Simulation summary

RbNdTeSe (space group R3m) by r2SCAN+rVV10 shifted to the HSE06 gap (remark: 4f levels left out) => theoretical E_onset − Eg 0.72 eV, direct absorption edge (α = 10 μm⁻¹) 2.92 eV, 589 nm absorption coefficient due to k-conserving transitions 0.00 per μm, ideal PCE at 0.5 μm absorber thickness (direct transitions only) 5.2 %
Rh5Ga2As (space group Pbam) by r2SCAN => Fermi-level DOS projected onto Rh 4d orbitals (per eV per Rh atom) 0.97, Fermi-level DOS projected onto Ga 4s orbitals (per eV per Ga atom) 0.020, Fermi-level DOS projected onto Ga 4p orbitals (per eV per Ga atom) 0.069, Fermi-level DOS projected onto As 4s orbitals (per eV per As atom) 0.027, Fermi-level DOS projected onto As 4p orbitals (per eV per As atom) 0.15
Sc6NiPd5 (space group Immm) by r2SCAN => ε1 at 633 nm -3.6, imaginary part of the relative permittivity at 633 nm 6.7
CsCeF4 (space group Pnma) by r2SCAN+U => magnetic polarization J 0.11 T